Simulation summary

Formula	Symmetry	Method	Remark	Bulk modulus [GPa]
CdHgZn4Se6	P3m1	Stillinger-Weber (force field)	-	62
Sc6Zn2HgAl3	Cmmm	DFT (PBEsol)	-	83
HfTi2InB	P4/mmm	DFT (PBEsol)	-	134
Al3B2As5	Imm2	DFT (PBEsol)	-	90
HfZrSe2Te2	P2/m	rVV10	-	31
In4PAsSb2	R3m	PET-OMat-S+D3(BJ) (machine-learned potential)	-	47
MgScCu	I4mm	hybrid DFT (HSE06)	-	60
SrPbSe2	P4/mmm	DFT (PBEsol)	-	50
Mo2BGa	P63/mmc	PET-OMat-S (machine-learned potential)	-	176
NaAg4I5	I4/mmm	GFN1-xTB (tight binding)	-	51
Sc6Ni2RuIr3	C2/m	DFT (PBEsol)	doubtful: it relaxed to a cell whose proportions differ from the given one's by over 8%	157
Ga2SSe2	Cm	PET-OMAD-S (machine-learned potential)	-	31
Ag2ZnPbTe4	I-42m	SevenNet-l3i5 (machine-learned potential)	-	30
BaMnZnF6	P312	DFT (PBEsol)	-	62
Mg2Zn3S2Te3	R3m	DFT (PBEsol)	-	50
In3Al2P4As	R3m	PET-MAD-S 1.6 (machine-learned potential)	-	68
Sr2SnPbSi	Pm	hybrid DFT (HSE06)	-	33
SrYAgSe3	C2/m	DFT (PBEsol)	-	55
Mg2SiGeP3Bi	P1	PET-OMat-S (machine-learned potential)	-	54
In2AlNAs2	P3m1	DFT (PBEsol)	-	74
ScTi2N	Cmmm	hybrid DFT (HSE06)	-	131
NbRh2Zn	I4/mmm	DFT (PBEsol)	-	232
Mo5PtAl2	P-4m2	EAM (force field)	-	205
Cu2HgGeS2Te2	Fmm2	PET-MAD-S 1.6 (machine-learned potential)	-	57